First-principles data

monoclinic GaSBr (#12) was studied in vdW-DF-C09, where its lowest zone-centre optic mode frequency (negative when imaginary) equals 43.49 cm⁻¹.
Within PBEsol, orthorhombic Zr3CN2 (#71) is found to have a bulk modulus of 258 GPa.
Within PET-OMAD-S (machine-learned potential), LaIn2Al (P4/mmm) is found to have a G_VRH of 28.96 GPa, a Hill Young's modulus E_H of 75.75 GPa, a C11 of 90.52 GPa, a C12 of 58.67 GPa, a C13 of 50.61 GPa and a C33 of 90.94 GPa.
orthorhombic Ga3PAs2 (#44) was studied in r2SCAN, where its volume per atom equals 22 A^3/atom.
cubic AgTeF6 (#225) was studied in PBEsol, where its electronic DOS in a window of about ±0.2 eV centered on the Fermi energy equals 0.161 states/eV per atom.
Within LDA, rhombohedral AlCu2Ba (#166) (ε = +2.25% along [0001], all other strain components zero) is found to have an electronic DOS in a window of about ±0.2 eV centered on the Fermi energy of 0.502 states/eV per atom, an avg. Fermi velocity v_F of 5.806 10⁵ m/s, an energy difference ΔE with respect to the unstrained lattice of 2.926 meV per atom and a σ (uniaxial, tension positive) of 1.990 GPa.
Within r2SCAN, Ta2Nb7 (C2/m) (+2% biaxial strain in the (100) plane) is found to have an electronic DOS in a window of about ±0.2 eV centered on the Fermi energy of 1.365 states/eV per atom and a mean in-plane stress (negative in compression) of 1.798 GPa.
rhombohedral SrBaS2O8 (#148) was studied in r2SCAN+D3(BJ), where its calculated E_g equals 6.8 eV.
monoclinic PdTlRbF3Br (#6) (+2% biaxial (001) strain at constant perpendicular cell length) was studied in mBEEF, where its calculated direct band gap equals 2.001 eV.
Within BLYP, rhombohedral AuBa2O2Br (#166) is found to have a C33 of 57.77 GPa, a C44 of 10.59 GPa, a Hill-averaged Poisson ratio of 0.335, a speed of sound (longitudinal, polycrystalline) of 3.121 km/s, a polycrystalline shear wave velocity of 1.555 km/s and an elastic Debye temperature θ_D of 168.9 K.
rhombohedral Tl2MgBaCl6 (#148) was studied in GAM, where its formation energy from the elements equals -1.7 eV per atom.
monoclinic Co2SbAsO2 (#4) was studied in PBEsol, where its bulk modulus equals 159 GPa.
LaRu2Sb2 (I4/mmm) was studied in PBEsol, where its bulk modulus equals 122 GPa.
Within r2SCAN, hexagonal AlGaPd2Cd4 (#187) (in the unit cell of Mg4Pd2GaAl) is found to have an average nearest-neighbor distance ⟨d_NN⟩ of 2.685 Å and a Cd-site bond length averaged over the 11 nearest neighbours of 2.912 Å.
Within HSE06, tetragonal W7Nb (#123) (remark: doubtful: it includes the strain energy of another functional's geometry) is found to have a formation energy from the elements of 0.0 eV per atom.
Within HSE06, half-Heusler BiCaAu is found to have a calculated E_g of 0.0 eV.